Simulation summary

compound, case, method, remark, result
a 5-atom Rh cluster on α-cristobalite SiO2(101) with 2.4 OSiMe3 and 2.4 OH per nm², lowest heaped or upright form, r2SCAN+rVV10, may include a change of the surface itself; an atom lies within the surface, smallest Rh-Rh separation within the cluster 2.43 Å; d_min to surface H 1.99 Å; overall charge state of the cluster from Bader charge analysis 0.15 e; Hirshfeld-partitioned net spin moment on the supported cluster 0.8 μ_B; cluster/support interaction energy with the isolated cluster kept at its adsorbed geometry (positive for attraction) 2.82 eV
Rh 5-atom cluster supported on TiN(111) with a complete O layer occupying the next layer of N sites, most stable horizontal arrangement, r2SCAN+rVV10, an idealized termination, smallest Rh-Rh separation within the cluster 2.37 Å; d_min to surface O 2.04 Å; overall charge state of the cluster from Bader charge analysis 1.39 e; Hirshfeld-partitioned net spin moment on the supported cluster 6.4 μ_B; cluster/support interaction energy with the isolated cluster kept at its adsorbed geometry (positive for attraction) 4.16 eV